Formula, Case, Theory, Result
reaction AlH3(N(CH3)3)* → AlH2(N(CH3)3)* + H* on Al/Ni-terminated NiAl(110) precovered with 1.2 iPr-dad per nm², "1.64 nm² cell, iPr-dad: 1,4-diisopropyl-1,4-diazabutadiene", rev-vdW-DF2, "length of the breaking Al-H bond in the transition state 2.40 angstrom; imaginary frequency of the transition state (magnitude, rigid slab) 375 cm^-1; total net Bader charge of the adsorbed species in the TS geometry 0.34 e; ΔE_ZPE‡ for the forward reaction -0.05 eV"
reaction AlH* → Al* + H* on Al/Cu-terminated η2-CuAl(001) (axes b < c < a), -, rev-vdW-DF2, "length of the breaking Al-H bond in the transition state 3.20 angstrom; imaginary frequency of the transition state (magnitude, rigid slab) 81 cm^-1; ΔE_ZPE‡ for the forward reaction -0.03 eV"